HSE06-D3(BJ)//r2SCAN+rVV10 run on m-ZrO2(-111), clean surface, ligand transfer O* + BBr3 → O-BBr2* + Br*, which hands Br to a top Zr atom (originally bonded to 6 O), periodic surface cell, 1.33 nm² in area (remark: not checked against measurements; a higher saddle may lie on the way; the ligand ends on another atom; the saddle covers only a later part of the step; the saddle covers only part of the step) finished: barrier height for the reverse reaction = 0.21 eV
r2SCAN+rVV10 run on β-ZrF4(100) with one extra ZrF4 unit, ligand transfer F* + Si(CH3)4 → CH3* + SiF(CH3)3, which hands CH3 to the added Zr atom (originally bonded to 6 F), periodic surface cell, 1.54 nm² in area finished: q_Bader(Zr, reacting atom) at the TS = 2.77 e, q_Bader(F, reacting atom) at the TS = -0.80 e, q_Bader(Si, reacting atom) at the TS = 2.88 e, q_Bader(C, reacting atom) at the TS = -0.57 e
r2SCAN+rVV10//rev-vdW-DF2 run on bond scission of adsorbed HCOOH that gives CHOH* and O* on rhodium (100) (remark: not checked against measurements) finished: reaction energy with each species adsorbed separately = -0.15 eV
r2SCAN run on Ti2AlN (No. 194), Ge diffusing by the vacancy mechanism, occupying the Al lattice site, associated with a missing Al atom (remark: not checked against measurements) finished: impurity–vacancy binding energy (positive if attractive) = 0.22 eV